Relaxed structures from a DFT study of the reaction N (adatom) + Si (top layer) → N (top layer) + Si (adatom) (an adatom's exchange into the top layer) on clean Si0.75Ge0.25(001)-2×1, strained to the lattice of Si (−1.0%)

They can include metastable forms and reference structures, such as a clean host or a free molecule. Learned potentials proposed many of the starting structures, and made any amorphous part.

A slab (Ge27H32NSi85, net moment 1 μB), relaxed in r2SCAN+rVV10 with the first 64 atoms held:
145
Lattice="15.3748 0 0 0 15.3748 0 0 0 22.5" pbc="T T F"
H 1.922 0.796 6.033
H 5.766 0.796 6.033
H 9.609 0.796 6.033
H 13.453 0.758 6
H 1.922 3.047 6.033
H 5.766 3.047 6.033
H 9.609 3.047 6.033
H 13.453 3.085 6
H 1.922 4.64 6.033
H 5.766 4.64 6.033
H 9.609 4.602 6
H 13.453 4.602 6
H 1.922 6.891 6.033
H 5.766 6.891 6.033
H 9.609 6.929 6
H 13.453 6.929 6
H 1.922 8.446 6
H 5.766 8.483 6.033
H 9.609 8.483 6.033
H 13.453 8.483 6.033
H 5.766 10.735 6.033
H 9.609 10.735 6.033
H 13.453 10.735 6.033
H 1.922 10.773 6
H 1.922 12.327 6.033
H 5.766 12.327 6.033
H 9.609 12.327 6.033
H 13.453 12.327 6.033
H 1.922 14.579 6.033
H 5.766 14.579 6.033
H 9.609 14.579 6.033
H 13.453 14.579 6.033
Si 1.922 1.922 7.009
Si 5.766 1.922 7.009
Si 9.609 1.922 7.009
Ge 13.453 1.922 7.009
Si 1.922 5.766 7.009
Si 5.766 5.766 7.009
Ge 9.609 5.766 7.009
Ge 13.453 5.766 7.009
Ge 1.922 9.609 7.009
Si 5.766 9.609 7.009
Si 9.609 9.609 7.009
Si 13.453 9.609 7.009
Si 1.922 13.453 7.009
Si 5.766 13.453 7.009
Si 9.609 13.453 7.009
Si 13.453 13.453 7.009
Si 0 1.922 8.391
Ge 3.844 1.922 8.391
Si 7.687 1.922 8.391
Si 11.531 1.922 8.391
Ge 0 5.766 8.391
Si 3.844 5.766 8.391
Si 7.687 5.766 8.391
Si 11.531 5.766 8.391
Si 0 9.609 8.391
Si 3.844 9.609 8.391
Si 7.687 9.609 8.391
Si 11.531 9.609 8.391
Ge 0 13.453 8.391
Ge 3.844 13.453 8.391
Si 7.687 13.453 8.391
Si 11.531 13.453 8.391
Si 7.663 3.839 9.722
Si 11.592 3.839 9.728
Si 3.843 7.688 9.75
Si 7.686 11.527 9.75
Si 11.572 11.534 9.734
Si 7.625 0.007 9.771
Ge 11.562 0 9.803
Si 15.349 0.034 9.804
Si 15.33 3.806 9.754
Si 3.867 3.871 9.763
Ge 7.646 7.696 9.771
Ge 11.535 7.689 9.779
Si 15.35 7.723 9.754
Si 0.037 11.496 9.784
Si 3.878 11.501 9.778
Ge 3.851 15.373 9.856
Si 1.899 3.798 11.011
Ge 9.63 3.845 11.05
Si 1.893 7.68 11.044
Si 9.638 11.535 11.025
Si 9.556 0 11.071
Si 5.793 3.826 11.143
Si 9.585 7.698 11.111
Si 1.974 11.476 11.116
Si 1.88 0.015 11.164
Si 13.447 3.791 11.191
Si 5.727 7.724 11.177
Ge 13.484 11.551 11.215
Si 13.477 0.023 11.272
Ge 13.473 7.715 11.257
Ge 5.79 11.546 11.256
Si 5.768 15.368 11.282
Si 1.746 5.716 12.292
Si 9.609 1.903 12.418
Si 9.627 5.782 12.429
Si 9.631 9.638 12.393
Si 1.954 13.42 12.433
Si 9.605 13.443 12.369
Si 1.888 1.972 12.465
Ge 5.859 5.766 12.527
Si 1.986 9.533 12.477
Si 13.438 1.935 12.671
Ge 5.704 1.979 12.68
Ge 13.422 5.705 12.651
Ge 5.758 9.56 12.738
Si 13.431 9.649 12.682
Si 5.786 13.479 12.709
Si 13.518 13.481 12.656
Si 3.719 5.888 13.477
Si 11.431 2.054 13.937
Si 0.055 5.616 13.938
Si 0.073 9.6 13.904
Si 11.429 9.735 13.942
Ge 11.473 13.362 13.929
Si 7.823 13.54 13.935
Ge 7.774 1.781 13.991
Ge 0.076 1.999 14.024
Si 3.685 2.251 14.023
Si 11.415 5.642 13.974
Ge 7.806 5.916 14.013
Si 7.845 9.503 13.957
Si 3.766 13.373 13.956
Si 0.13 13.548 13.958
Si 3.739 9.546 14.097
Si 10.545 0.033 14.678
Si 10.574 7.697 14.681
Si 8.709 11.526 14.674
Si 1.038 11.551 14.73
Ge 2.844 0.098 14.762
Ge 8.719 3.832 14.852
Si 2.619 4.231 15.047
Si 2.892 7.449 14.991
Si 0.567 7.617 15.026
N 3.439 5.755 15.275
Si 0.569 0.024 15.378
Si 10.924 11.523 15.442
Si 8.338 15.304 15.449
Si 11.038 3.838 15.477
Si 0.35 3.904 15.536
Si 8.374 7.763 15.474
Ge 3.305 11.519 15.548

A slab (Ge27H32NSi85, net moment 1 μB), relaxed in r2SCAN+rVV10 with the first 64 atoms held:
145
Lattice="15.3748 0 0 0 15.3748 0 0 0 22.5" pbc="T T F"
H 1.922 0.796 6.033
H 5.766 0.796 6.033
H 9.609 0.796 6.033
H 13.453 0.758 6
H 1.922 3.047 6.033
H 5.766 3.047 6.033
H 9.609 3.047 6.033
H 13.453 3.085 6
H 1.922 4.64 6.033
H 5.766 4.64 6.033
H 9.609 4.602 6
H 13.453 4.602 6
H 1.922 6.891 6.033
H 5.766 6.891 6.033
H 9.609 6.929 6
H 13.453 6.929 6
H 1.922 8.446 6
H 5.766 8.483 6.033
H 9.609 8.483 6.033
H 13.453 8.483 6.033
H 5.766 10.735 6.033
H 9.609 10.735 6.033
H 13.453 10.735 6.033
H 1.922 10.773 6
H 1.922 12.327 6.033
H 5.766 12.327 6.033
H 9.609 12.327 6.033
H 13.453 12.327 6.033
H 1.922 14.579 6.033
H 5.766 14.579 6.033
H 9.609 14.579 6.033
H 13.453 14.579 6.033
Si 1.922 1.922 7.009
Si 5.766 1.922 7.009
Si 9.609 1.922 7.009
Ge 13.453 1.922 7.009
Si 1.922 5.766 7.009
Si 5.766 5.766 7.009
Ge 9.609 5.766 7.009
Ge 13.453 5.766 7.009
Ge 1.922 9.609 7.009
Si 5.766 9.609 7.009
Si 9.609 9.609 7.009
Si 13.453 9.609 7.009
Si 1.922 13.453 7.009
Si 5.766 13.453 7.009
Si 9.609 13.453 7.009
Si 13.453 13.453 7.009
Si 0 1.922 8.391
Ge 3.844 1.922 8.391
Si 7.687 1.922 8.391
Si 11.531 1.922 8.391
Ge 0 5.766 8.391
Si 3.844 5.766 8.391
Si 7.687 5.766 8.391
Si 11.531 5.766 8.391
Si 0 9.609 8.391
Si 3.844 9.609 8.391
Si 7.687 9.609 8.391
Si 11.531 9.609 8.391
Ge 0 13.453 8.391
Ge 3.844 13.453 8.391
Si 7.687 13.453 8.391
Si 11.531 13.453 8.391
Si 3.89 7.692 9.743
Si 7.662 11.525 9.745
Si 11.527 11.525 9.743
Si 7.677 -0.001 9.763
Ge 11.58 0 9.801
Si 15.356 0.026 9.779
Si 11.554 3.848 9.751
Si 15.331 3.81 9.766
Si 3.842 3.862 9.763
Si 7.625 3.855 9.756
Si 0.022 7.714 9.759
Ge 7.665 7.685 9.792
Ge 11.557 7.686 9.792
Si 3.839 11.514 9.754
Si 15.359 11.512 9.752
Ge 3.91 15.371 9.841
Si 1.892 3.832 11.05
Si 1.961 7.695 11.042
Si 1.911 0.012 11.079
Si 9.596 0.008 11.094
Ge 9.589 3.863 11.11
Si 9.613 7.672 11.142
Si 1.907 11.537 11.05
Si 9.592 11.509 11.058
Si 5.724 3.83 11.175
Si 13.439 3.782 11.184
Si 5.745 7.686 11.211
Ge 13.522 7.707 11.249
Ge 5.739 11.573 11.208
Ge 13.448 11.556 11.198
Si 13.505 0.014 11.258
Si 5.842 15.358 11.262
Si 1.913 1.924 12.405
Si 1.916 5.764 12.365
Si 1.926 9.616 12.381
Si 9.588 9.593 12.442
Si 9.587 13.432 12.38
Si 1.925 13.462 12.389
Si 9.617 1.906 12.46
Si 9.606 5.809 12.535
Ge 5.72 5.745 12.615
Ge 13.52 5.692 12.639
Si 13.504 13.475 12.646
Ge 5.753 1.93 12.661
Si 13.398 1.919 12.655
Ge 5.746 9.606 12.656
Si 13.523 9.654 12.651
Si 5.791 13.475 12.691
Si 3.71 1.824 13.939
Si 11.412 1.86 13.948
Si 0.16 5.637 13.949
Si 11.524 5.628 13.95
Si 3.699 5.862 13.912
Si 3.71 9.467 13.934
Si 0.134 9.74 13.938
Si 11.521 9.654 13.881
Si 0.117 13.339 13.928
Si 7.815 13.346 13.943
Si 3.75 13.598 13.907
Ge 11.468 13.572 13.939
Ge 0.047 2.029 13.965
Ge 7.781 2.058 14.05
Ge 7.709 5.607 14.039
Si 7.764 9.774 13.958
Si 2.833 3.844 14.669
Si 0.998 7.691 14.656
Ge 2.874 11.543 14.732
Si 10.491 11.569 14.704
Si 0.985 15.357 14.698
Si 8.706 15.367 14.676
Si 8.221 7.72 14.942
Si 10.98 7.652 14.948
Si 10.712 3.779 15.084
Si 10.921 0.036 15.403
Si 3.212 7.664 15.388
Si 0.575 11.544 15.432
Si 8.28 11.554 15.445
Ge 3.273 0.005 15.532
Si 0.635 3.866 15.463
Ge 8.306 3.842 15.737
N 9.605 7.683 15.842

A slab (Ge27H32NSi85, net moment 1 μB), relaxed in r2SCAN+rVV10 with the first 64 atoms held:
145
Lattice="15.3748 0 0 0 15.3748 0 0 0 22.5" pbc="T T F"
H 1.922 0.796 6.033
H 5.766 0.796 6.033
H 9.609 0.796 6.033
H 13.453 0.758 6
H 1.922 3.047 6.033
H 5.766 3.047 6.033
H 9.609 3.047 6.033
H 13.453 3.085 6
H 1.922 4.64 6.033
H 5.766 4.64 6.033
H 9.609 4.602 6
H 13.453 4.602 6
H 1.922 6.891 6.033
H 5.766 6.891 6.033
H 9.609 6.929 6
H 13.453 6.929 6
H 1.922 8.446 6
H 5.766 8.483 6.033
H 9.609 8.483 6.033
H 13.453 8.483 6.033
H 5.766 10.735 6.033
H 9.609 10.735 6.033
H 13.453 10.735 6.033
H 1.922 10.773 6
H 1.922 12.327 6.033
H 5.766 12.327 6.033
H 9.609 12.327 6.033
H 13.453 12.327 6.033
H 1.922 14.579 6.033
H 5.766 14.579 6.033
H 9.609 14.579 6.033
H 13.453 14.579 6.033
Si 1.922 1.922 7.009
Si 5.766 1.922 7.009
Si 9.609 1.922 7.009
Ge 13.453 1.922 7.009
Si 1.922 5.766 7.009
Si 5.766 5.766 7.009
Ge 9.609 5.766 7.009
Ge 13.453 5.766 7.009
Ge 1.922 9.609 7.009
Si 5.766 9.609 7.009
Si 9.609 9.609 7.009
Si 13.453 9.609 7.009
Si 1.922 13.453 7.009
Si 5.766 13.453 7.009
Si 9.609 13.453 7.009
Si 13.453 13.453 7.009
Si 0 1.922 8.391
Ge 3.844 1.922 8.391
Si 7.687 1.922 8.391
Si 11.531 1.922 8.391
Ge 0 5.766 8.391
Si 3.844 5.766 8.391
Si 7.687 5.766 8.391
Si 11.531 5.766 8.391
Si 0 9.609 8.391
Si 3.844 9.609 8.391
Si 7.687 9.609 8.391
Si 11.531 9.609 8.391
Ge 0 13.453 8.391
Ge 3.844 13.453 8.391
Si 7.687 13.453 8.391
Si 11.531 13.453 8.391
Si 7.604 3.847 9.736
Si 11.558 3.846 9.742
Si 0.054 7.715 9.747
Si 3.9 7.691 9.747
Si 7.654 11.528 9.744
Si 11.521 11.524 9.747
Si 7.681 0.002 9.77
Ge 11.578 0.001 9.803
Si 15.347 0.026 9.783
Si 15.322 3.82 9.78
Si 3.845 3.869 9.773
Ge 7.657 7.685 9.778
Ge 11.587 7.687 9.77
Si 3.835 11.51 9.763
Si 15.337 11.501 9.773
Ge 3.907 15.371 9.843
Ge 9.571 3.822 11.048
Si 9.582 11.51 11.049
Si 1.905 0.009 11.079
Si 9.601 0 11.108
Si 1.892 3.84 11.057
Si 1.978 7.697 11.052
Si 9.631 7.681 11.071
Si 1.897 11.532 11.058
Si 5.735 3.849 11.196
Si 13.418 3.809 11.211
Si 5.751 7.701 11.221
Ge 13.561 7.719 11.218
Ge 13.414 11.521 11.245
Ge 5.743 11.564 11.221
Si 13.492 0.009 11.27
Si 5.842 15.357 11.265
Si 1.909 1.924 12.399
Si 1.935 5.768 12.382
Si 9.585 5.772 12.389
Si 1.928 9.614 12.399
Si 9.569 9.589 12.394
Si 9.591 13.422 12.381
Si 1.919 13.461 12.393
Si 9.595 1.913 12.457
Ge 5.741 1.938 12.66
Si 13.394 1.932 12.658
Ge 5.753 5.774 12.654
Ge 13.526 5.75 12.658
Ge 5.786 9.602 12.693
Si 13.474 9.589 12.712
Si 5.79 13.472 12.695
Si 13.486 13.464 12.663
Si 11.446 6.032 13.815
Si 3.698 1.829 13.938
Si 11.413 9.303 13.863
Si 0.106 13.331 13.932
Si 7.819 13.332 13.936
Ge 11.437 13.461 13.942
Si 3.746 13.597 13.909
Si 11.407 1.933 13.96
Ge 0.048 2.028 13.964
Ge 7.768 2.067 14.047
Si 0.172 5.656 13.965
Ge 7.831 5.8 14.042
Si 3.721 5.879 13.953
Si 3.728 9.467 13.951
Si 7.843 9.611 13.989
Si 0.12 9.721 13.951
N 11.099 7.663 14.544
Si 2.84 3.856 14.677
Si 10.538 4.05 14.747
Si 1.019 7.699 14.685
Si 10.524 11.339 14.742
Ge 2.874 11.539 14.736
Si 0.975 15.349 14.699
Si 8.687 15.368 14.674
Si 10.896 0.028 15.37
Si 9.643 7.236 15.396
Si 3.231 7.681 15.423
Si 0.573 11.536 15.433
Si 8.307 11.489 15.361
Ge 3.264 0.007 15.532
Si 0.639 3.867 15.461
Si 7.449 7.85 15.546
Ge 8.299 3.931 15.665
